Computed values

Crystal & System & Functional & Remark & Isotropic ²⁷Al hyperfine coupling a [MHz] & Axial ²⁷Al hyperfine coupling b (A∥ = a + 2b) [MHz] \\
\hline
aluminum nitride & N(i), charge +1, spin 1, about Cs symmetry, nucleus: Al with 4 N at 1.87 to 1.90 Å, 4.46 Å from the atom with the most spin, mean of 2 alike & PBEsol on HSE06 geometries & the isotropic part lacks core polarization & 4.06 & 0.62 \\
sapphire (aluminium oxide) & (N(O) + V(O)) complex, charge 0, spin 1/2, about C1 symmetry, nucleus: Al with 5 O at 1.87 to 2.04 Å and 1 N at 1.88 Å, 5.76 Å from the atom with the most spin & r2SCAN on HSE06 geometries & the isotropic part lacks core polarization & 29.5 & 1.79 \\